{"compound": "acetylacetone enol adsorbed on a bare Ru(0001) slab", "system": "molecularly adsorbed at 0.99 per nm²", "method": "rev-vdW-DF2", "remark": "the same calculation in r2SCAN+rVV10 missed its lab check", "binding energy to the surface (negative if bound) [eV]": -1.73}
{"compound": "N2O/hydroxylated anatase TiO2(001), terminal OH density 4.7 nm⁻²", "system": "molecularly adsorbed at 0.78 per nm²", "method": "rev-vdW-DF2//r²SCAN+rVV10", "remark": "not checked against measurements; the real surface's reconstruction is left out", "binding energy to the surface (negative if bound) [eV]": -0.28}
{"compound": "Ti(OMe)4 adsorbed on Si(111), with one H on each top Si atom", "system": "coverage 0.87 per nm², intact", "method": "r²SCAN+rVV10", "remark": "not checked against measurements; counts from the monomer, though the vapour can be largely dimers", "binding energy to the surface (negative if bound) [eV]": -0.45}
{"compound": "CO adsorbed on Mo(110) precovered with 10.7 N per nm²", "system": "1.12 nm² cell", "method": "r²SCAN+rVV10//rev-vdW-DF2", "remark": "the same calculation in rev-vdW-DF2 missed its lab check on clean surfaces; the layer has a lower arrangement that the search missed", "ΔE_ads (negative for stable adsorption) [eV]": -1.11, "ΔΔE_ads vs. clean surface (positive = weaker binding) [eV]": 1.05}
{"compound": "Hf(OiPr)4 adsorbed on hydroxylated monoclinic HfO2(-111), with 2.3 terminal OH and 2.3 bridging OH per nm²", "system": "molecularly adsorbed at 0.57 per nm²", "method": "RPBE-D3//r²SCAN+rVV10", "remark": "not checked against measurements; counts from the monomer, though the vapour can be largely dimers", "binding energy to the surface (negative if bound) [eV]": -3.23}
{"compound": "aniline adsorbed on α-cristobalite SiO2(101) with 4.9 F per nm²", "system": "molecularly adsorbed at 0.61 per nm²", "method": "RPBE-D3//r²SCAN+rVV10", "remark": "not checked against measurements", "binding energy to the surface (negative if bound) [eV]": -0.44}
{"compound": "Co(CO)3(NO) adsorbed on the clean α-Al2O3(0001) surface", "system": "molecularly adsorbed at 0.73 per nm²", "method": "ωB97M-V//r²SCAN+rVV10", "remark": "not checked against measurements; a bond of the surface opens", "binding energy to the surface (negative if bound) [eV]": -1.08}
{"compound": "HCl* on Co/Si-terminated CoSi(100) precovered with 8.5 Cl*/nm²", "system": "lateral cell area: 1.17 nm²", "method": "RPBE//rev-vdW-DF2", "remark": "the same calculation in rev-vdW-DF2 missed its lab check on clean surfaces; the surface itself rearranges", "ΔE_ads (negative for stable adsorption) [eV]": 0.06}
{"compound": "SiH2I2 on a-Si3N4 with 4.3 NH2 and 4.3 NH per nm²", "system": "molecularly adsorbed at 0.86 per nm²", "method": "r²SCAN+rVV10", "remark": "not checked against measurements; partly dissociated, with a bond stretched by over 18%; one small patch, and a learned potential made the glass; the surface is metastable, as it has a lower form", "binding energy to the surface (negative if bound) [eV]": -1.04}
{"compound": "C2H2 adsorbate on a bare germanium (100) substrate, p(2×2) buckled-dimer surface", "system": "molecularly adsorbed at 0.78 per nm²", "method": "RPBE-D3//r²SCAN+rVV10", "remark": "the same calculation in r2SCAN+rVV10 missed its lab check", "binding energy to the surface (negative if bound) [eV]": -1.46}
{"compound": "adsorbed SOCl2 on the NH-terminated TiN(111) surface, with NH groups occupying all of the next N positions", "system": "molecularly adsorbed at 1.08 per nm²", "method": "rev-vdW-DF2", "remark": "not checked against measurements; an idealized termination; at best metastable, as a reacted form is lower in r2SCAN+rVV10; a bond of the surface opens", "binding energy to the surface (negative if bound) [eV]": -1.49}
{"compound": "atomic O adsorbed on hydroxylated tetragonal SrTiO3(001), SrO-ended, with 3.3 OH that bridge two Sr and 3.3 lattice OH per nm²", "system": "at an adsorbate coverage of 0.83 per square nanometre", "method": "HSE06-D3//r²SCAN+rVV10", "remark": "not checked against measurements; the real surface's reconstruction is left out; the surface is metastable, as it has a lower form; a bond of the surface opens", "binding energy to the surface (negative if bound) [eV]": -2.40, "adsorption energy with respect to 1/2 O2(g) [eV]": 0.32}
{"compound": "SiFI3 adsorbed on Si-terminated CoSi2(111)", "method": "optB88-vdW//rev-vdW-DF2", "remark": "the same calculation in rev-vdW-DF2 missed its lab check", "ΔE_ads (negative for stable adsorption) [eV]": -0.80, "formation energy w.r.t. HF(g) + SiH4(g) + HI(g) + H2(g) [eV]": -4.07}
{"compound": "AlBrCl2* on Al-terminated Al3Ta(110)", "method": "r²SCAN+rVV10//rev-vdW-DF2", "remark": "the same calculation in rev-vdW-DF2 missed its lab check", "ΔE_ads (negative for stable adsorption) [eV]": -2.48, "ΔE_form (ref. Al(s), HBr(g), HCl(g), H2(g)) [eV]": -5.61}